otherwise clean Si0.5Ge0.5(001)-2×1 with its in-plane lattice constant fixed to that of Si (strain −2.0%), reaction BCl* → B* + Cl* (decomposition of an adsorbed fragment; the group's Cl moves to a surface Ge atom that is bonded to its site) bridging neighbouring atoms of two dimers in one row (Si and Si), A = 2.36 nm² per surface cell by rev-vdW-DF2//r²SCAN+rVV10 (remark: r2SCAN+rVV10 missed its lab check on barriers; a state with two lone dangling bonds may have a lower, spin-polarized form; one random arrangement of the alloy; the reference surface relaxed to a lower form) => ΔE‡ 1.32 eV, reverse reaction barrier 0.84 eV
(010) facet of YF3, ligand transfer F* + AlCl(CH3)2 → Cl* + AlF(CH3)2, which hands Cl to a top Y atom (originally bonded to 8 F), surface area of 1.66 nm² per cell by transition-state theory on r²SCAN+rVV10 (remark: this method missed its lab check on barriers; a higher saddle may lie on the way; a lower path may exist; the products lie above the transition state) => base-10 logarithm of the forward rate constant in s⁻¹ at 150 °C, with the adsorbed state as the initial state 8.6, base-10 logarithm of the forward rate constant in s⁻¹ at 250 °C, with the adsorbed state as the initial state 9.4, base-10 logarithm of the forward rate constant in s⁻¹ at 350 °C, with the adsorbed state as the initial state 9.9